Calculated properties

At the PBEsol level, Ti4C3Bi (11-20) (space group R-3m, No. 166) (6.3 Å thick layer) shows a work function φ of 3.7 eV.